compound	symmetry	case	method	remark	DOS within ~0.2 eV of EF [states/eV per atom]
Ba1 Ca1 Sr4	P4/mmm	(110) surface plane, 13.3 Å film	vdW-DF3-opt2	doubtful: the cells may differ in a second way, such as a distortion that only some of them made, so their differences needn't come from the stated change	1.374